Computed values

Calculations on monoclinic Hf₀.₅Zr₀.₅O₂, space group P21/c, with C substituted on 3.12% of the cation sublattice (zero stress, one Zr₁₆Hf₁₅CO₆₄ special quasirandom structure (SQS)) with r2SCAN+rVV10 yield a monoclinic angle β of 99.3 deg and a volume per cation of 34.78 Å^3.

Calculations on isolated Pd atom on suspended pristine bilayer SiO₂ (hexagonal) with rev-vdW-DF2 on r2SCAN+rVV10 geometries (remark: the same calculation in r2SCAN+rVV10 missed its lab check) yield a binding energy at the most stable site, relative to the free atom (positive = bound) of 0.87 eV.